First-principles data

Formula; Space group; Case; Method; Calculated band gap E_g [eV]
(110) TaRh₅Ga₄ surface; P4/mmm; 8.3 Å thick film; r²SCAN+SOC; 0.00